| Crystal | System | Theory | Remark | Fermi-referenced Rh 3d5/2 XPS binding energy calibrated to a single measured peak [eV] | Rh 3d5/2 core-level shift with respect to the substrate line [eV] | Initial-state contribution to the Rh 3d5/2 core-level shift relative to the substrate peak [eV] | Final-state relaxation term in BE(Rh 3d5/2) − BE(substrate Rh 3d5/2) [eV] |
|---|---|---|---|---|---|---|---|
| uncovered (111) face of rhodium | surface Rh atom (bonded to 9 Rh, and to O of the adsorbate; 0.1 Å above the adsorbate-free surface's top heavy atom) beside intact adsorbed SOCl2, areal coverage of 1.01 per square nanometer | r²SCAN ΔSCF on r²SCAN+rVV10 geometries | at best metastable, as a reacted form is lower | 306.93 | -0.29 | -0.33 | 0.04 |